Calculated properties

- ScNb2Si2(100) surface (space group P4/mbm), 6.9 Å film: r2SCAN+D3(BJ)-ATM surface energy σ 2.9 J m-2
- La2Pd2Sn, (100) film, about 12 Å thick (on the ordered crystal's own axes): DFT (PBEsol) electronic density of states near the Fermi level (within about 0.2 eV) 0.557 states/eV per atom
- Ni4ZnO5, (001)-oriented slab, about 7 Å thick ({110} on the underlying cubic axes), with Mn for the outermost Ni: PBEsol+DMFT largest persistent d-electron local moment in the paramagnet 4.805 μB, maximum instantaneous local moment of a d shell 4.825 μB
- LiAgAl2Se4 (space group I-4): HSE06 hybrid DFT calculated largest energy gap near the Fermi level 3.149 eV, calculated energy gap between occupied and unoccupied states 3.149 eV
- ScAuZnIn (space group F-43m): PET-OMat-S (machine-learned potential) cell volume per atom 19 Å3/atom
- TlCuHfS3 (space group Cmcm), (110) surface, 3.5 Å film: r2SCAN+SOC (remark: doubtful: it includes the strain energy of another functional's geometry) surface energy σ 0.8 J m-2
- LaRuSi2 (space group P2_1/m): HISS+SOC electronic density of states near the Fermi level (within about 0.2 eV) 0.302 states/eV per atom
- PdIn (space group Pm-3m), point defect Au_Pd, 1 in 16: r2SCAN meta-GGA substitution energy 1.0 eV